DFT results

crystal	symmetry	functional	result
MgThNpO6	P-31c	r2SCAN+U	Np 5f electron count per atom (filled states) 3.5; VBM-referenced center of mass of the occupied Np 5f partial DOS -1.45 eV; O 2p electron count per atom (filled states) 4.7; VBM-referenced center of mass of the occupied O 2p partial DOS -2.14 eV
RbLiSiAs2	No. 12	r2SCAN+rVV10	Rb 4p electron count per atom (filled states) 6.0; VBM-referenced center of mass of the occupied Rb 4p partial DOS -12.36 eV; Si 3p electron count per atom (filled states) 2.5; As 4s electron count per atom (filled states) 1.6; VBM-referenced center of mass of the occupied As 4s partial DOS -10.83 eV; As 4p electron count per atom (filled states) 4.1
CaLaIrGe2 (calcium lanthanum iridium germanide)	No. 12	r2SCAN	Ge 4s electron count per atom (filled states) 1.4; centroid of the occupied Ge 4s PDOS (EF = 0) -8.55 eV; Ge 4p electron count per atom (filled states) 3.2; centroid of the occupied Ge 4p PDOS (EF = 0) -2.49 eV
La2Pt4Ga3Bi intermetallic	No. 115	r2SCAN	La 5d electron count per atom (filled states) 2.0; centroid of the occupied La 5d PDOS (EF = 0) -2.83 eV; La 4f electron count per atom (filled states) 0.2; centroid of the occupied La 4f PDOS (EF = 0) -2.12 eV; Pt 5d electron count per atom (filled states) 9.0; centroid of the occupied Pt 5d PDOS (EF = 0) -3.53 eV
Y3Pd4Ge4 (yttrium palladium germanide)	No. 71	r2SCAN	Ge 4p electron count per atom (filled states) 3.0; centroid of the occupied Ge 4p PDOS (EF = 0) -2.99 eV
Sr6CdHf(BO3)6	No. 148	r2SCAN	O 2p electron count per atom (filled states) 5.1; VBM-referenced center of mass of the occupied O 2p partial DOS -2.38 eV
Sr2NiAsN	No. 123	r2SCAN	N 2p electron count per atom (filled states) 4.5; centroid of the occupied N 2p PDOS (EF = 0) -3.93 eV
SrIr3Si2 (strontium iridium silicide)	No. 74	r2SCAN	Ir 5d electron count per atom (filled states) 8.2; centroid of the occupied Ir 5d PDOS (EF = 0) -2.93 eV; Si 3p electron count per atom (filled states) 2.8; centroid of the occupied Si 3p PDOS (EF = 0) -4.49 eV
Cu2PtAl	I-4m2	r2SCAN	Cu 3d electron count per atom (filled states) 9.7; centroid of the occupied Cu 3d PDOS (EF = 0) -3.29 eV; Pt 5d electron count per atom (filled states) 9.1; centroid of the occupied Pt 5d PDOS (EF = 0) -4.03 eV; Al 3p electron count per atom (filled states) 2.5; centroid of the occupied Al 3p PDOS (EF = 0) -4.49 eV
Ba7CoV6O21Cl4	No. 63	r2SCAN+U	Ba 5p electron count per atom (filled states) 5.9; VBM-referenced center of mass of the occupied Ba 5p partial DOS -10.62 eV; Co 3d electron count per atom (filled states) 7.1; VBM-referenced center of mass of the occupied Co 3d partial DOS -2.31 eV; V 3d electron count per atom (filled states) 2.9; VBM-referenced center of mass of the occupied V 3d partial DOS -3.43 eV
Li4MnH6 (lithium manganese hydride)	No. 229	r2SCAN	Mn 3d electron count per atom (filled states) 6.2; VBM-referenced center of mass of the occupied Mn 3d partial DOS -1.39 eV; H 1s electron count per atom (filled states) 1.4; VBM-referenced center of mass of the occupied H 1s partial DOS -4.12 eV
MgIn6Ga intermetallic	No. 123	r2SCAN	Ga 4p electron count per atom (filled states) 1.6; centroid of the occupied Ga 4p PDOS (EF = 0) -3.64 eV